- cubic Sc2O3, interstitial S diffusion, path: the lowest for long-range travel, charge +2: r2SCAN (remark: a rival form or path lies close; not checked against measurements) lowest principal component of the activation elastic dipole tensor, transition state minus the orientation average of the ground state (positive if the crystal expands) -10.0 eV, middle principal value of the elastic dipole difference between the transition state and the orientational average of the ground state, positive for expansion -6.8 eV, ΔP_max, largest principal elastic dipole of the transition state after subtracting the orientation-averaged ground-state dipole (positive for dilatation of the crystal) 12.4 eV
- sinoite (Si2N2O), interstitial Be diffusion, path: the lowest for long-range travel along one line, charge +2: HSE06 (remark: a rival form or path lies close; not checked against measurements) lowest principal component of the activation elastic dipole tensor, transition state minus the orientation average of the ground state (positive if the crystal expands) -23.8 eV, middle principal value of the elastic dipole difference between the transition state and the orientational average of the ground state, positive for expansion -17.1 eV, ΔP_max, largest principal elastic dipole of the transition state after subtracting the orientation-averaged ground-state dipole (positive for dilatation of the crystal) -8.0 eV